crystal	space group	case	functional	result
Zr$_{2}$PdAu	Fm$\bar{3}$m, no. 225	-	TM	near-Fermi-level density of states (DOS, window half-width ≈ 0.2 eV) 1.182 states/eV per atom; average Fermi velocity 3.956 10⁵ m/s
Zn4AuCu	P4/mmm	on the lattice of Pd4AuCu	HSE06 hybrid DFT	near-Fermi-level density of states (DOS, window half-width ≈ 0.2 eV) 0.210 states/eV per atom
Cu$_{3}$Ni	P6$_{3}$/mmc, no. 194	on the lattice of Cu3Al	r2SCAN meta-GGA	near-Fermi-level density of states (DOS, window half-width ≈ 0.2 eV) 0.494 states/eV per atom
ordered Hf$_{0.5}$Ti$_{0.5}$Ge$_{2}$	Amm2, no. 38	+2.4% biaxial strain in the (001) plane	DFT-LDA	near-Fermi-level density of states (DOS, window half-width ≈ 0.2 eV) 0.352 states/eV per atom; elastic strain energy 14.47 meV atom⁻¹; half-trace of the in-plane stress tensor (compression negative) 5.735 GPa